Calculated properties

Task: estimate the SCAN+rVV10 result for HfOsP (space group P31m).
Answer: average DOS within approximately ±0.4 eV of the Fermi level 0.424 states/eV per atom

Q: What does PBEsol give for an Au(Co) center in CoPd2Al3 (space group P4/mmm) (1 out of 4)?
A: The ΔE_sub is 0.75 eV.

Q: What does HSE06+D3(BJ) give for Ti2SbTe2 (space group R-3m)?
A: The average DOS within approximately ±0.2 eV of the Fermi level is 0.440 states/eV per atom.

Q: What does AM05 give for TiVIn (space group I4mm)?
A: The magnetic moment is 0.32 Bohr magnetons per atom.

Q: What does r²SCAN+D3(BJ)-ATM give for the CaCuO2(001) surface (space group Cmcm) (7.7 Å slab)?
A: The IP is 4.27 eV.

Task: estimate the rMS-RPBEl result for a Hg(Ag) center in chalcopyrite AgAlTe2 (1 out of 8) (remark: doubtful).
Answer: net μ_spin per cell 0.500 μB and maximum site-projected spin moment 0.119 μB

Task: estimate the HSEsol result for FeCo2Pt (space group P4mm).
Answer: average DOS within approximately ±0.2 eV of the Fermi level 0.404 states/eV per atom, spin polarisation near the Fermi level -50.87 % and maximum site-projected spin moment 3.364 μB

Task: estimate the r²SCAN+D3(BJ) result for a Cr(Re) center (next to 3 Re, 1 S, 3 Se and 2 Te) in Re2SSe2Te (space group P-1) (1 out of 12).
Answer: ΔE_sub -0.02 eV

Task: estimate the HSE06 result for SrMn2F6 (space group C2/m) (remark: not the ground state).
Answer: minimum nearest-neighbour distance 2.052 Å

Task: estimate the vdW-DF3-opt2 result for a V(Pt)^{0} center in PtAu (space group P6_3/mmc) (48 atoms/cell).
Answer: average DOS within approximately ±0.4 eV of the Fermi level 0.729 states/eV per atom

Task: estimate the r2SCAN result for a Cu(Pd) center in Pd3AuSn2Sb6 (space group R-3) (1 out of 6).
Answer: ΔE_sub 1.34 eV

Task: estimate the optB86b-vdW result for the ScIrO4(010) surface (space group P2_1/c) (7.6 Å slab).
Answer: calculated Eg 0.00 eV

Task: estimate the PBEsol result for the Y2SbTe(110) surface (space group P4/mmm) (18.3 Å slab) (remark: doubtful).
Answer: electron work function 3.42 eV

Task: estimate the r²SCAN+D3(BJ) result for a neutral Sc vacancy (site 1 of 4) in Y3Sc4InN8 (space group Cm) (32-atom cell, from the pure elements).
Answer: formation energy E_f 10.22 eV

Task: estimate the rVV10 result for a freestanding sheet of RhPCl2 (space group P3m1) (3 ML).
Answer: calculated Eg 0.35 eV

Task: estimate the r²SCAN+rVV10 result for a Ba(La) center in LaNi2O4 (space group C2/c) (1 out of 4).
Answer: net μ_spin per cell 5 μB and maximum site-projected spin moment 0.690 μB

Task: estimate the LDA result for the ferroelectric orthorhombic HfO2(110) surface (7.2 Å slab).
Answer: calculated smallest valence-to-conduction band gap at the same k-point 4.035 eV
In the lab, bulk HfO2 (phase not stated) shows a smallest direct gap of 5.9 eV.

Q: What does HSE06 give for the Pb4CdSTe4(11-20) surface (space group R-3m) (8.8 Å slab)?
A: The IP is 5.12 eV.

Q: What does MS0 give for GaBP2 (space group P3m1)?
A: The hole effective mass (harmonic mean over directions) is 0.339 m0.

Task: estimate the PBEsol result for the HgZn4SeTe4(11-20) surface (space group R3m) (8.6 Å slab).
Answer: CBM depth below vacuum 3.80 eV

Task: estimate the HSE06 result for a Sn(Ge) center in Ge2N2O (space group Cm) (1 out of 12).
Answer: ΔE_sub 1.28 eV

Task: estimate the PBEsol result for the CoPt5(010) surface (space group Cmmm) (17.4 Å slab).
Answer: electron work function 5.63 eV

Q: What does r2SCAN give for ScNb2B6 (space group P6/mmm)?
A: The unit-cell parameter a is 5.372 Å, the unit-cell edge length c is 3.369 Å, the ρ_calc is 5.830 g cm⁻³, the average nearest-neighbor distance ⟨dNN⟩ is 2.011 Å and the minimum nearest-neighbour distance is 1.787 Å.

Q: What does PBEsol give for a Cd(Ag) center (site 1 of 2) in AgCrTiS4 (space group P2/m) (1 out of 4)?
A: The unit-cell parameter a is 5.862 Å, the b lattice parameter is 3.415 Å, the unit-cell edge length c is 12.43 Å, the average distance from the impurity site to the 6 nearest atoms is 2.659 Å and the relative change in volume per atom is 0.392 %.